According to TPSS, TaRuRhGa (F-43m) (on the lattice of ZrRuRhGa) has a density of states within about 0.2 eV of the Fermi energy of 0.994 states/eV per atom and a ⟨v_F⟩ of 2.323 10⁵ m/s. According to vdW-DF3-opt1, Zr3SiSe (Cmcm) (+2.4% biaxial strain in the (001) plane) has a density of states within about 0.2 eV of the Fermi energy of 0.719 states/eV per atom, an E_strained − E_unstrained of 10.64 meV/atom and a mean in-plane stress σ_∥ (positive = tensile) of 3.016 GPa.